Computed values

bond scission in RhCl(PF₃)₂* to give RhCl(PF₃)* and PF₃* on Rh(211) with a pre-existing NH adlayer of density 7.9 nm⁻² (simulation cell of 1.78 nm² in the surface plane) was studied in harmonic transition-state theory on optB88-vdW//rev-vdW-DF2 (remark: the same calculation in rev-vdW-DF2 missed its lab check on clean surfaces' barriers; an adsorbed state may be short-lived; it may split as it lands; the saddle has no imaginary mode on a rigid slab; may be too fast, as any rise to the separated fragments isn't counted), where its log10 of the forward rate constant in s⁻¹ at 200 °C equals 10.5, its log10 of the forward rate constant in s⁻¹ at 300 °C equals 10.6 and its log10 of the forward rate constant in s⁻¹ at 400 °C equals 10.8.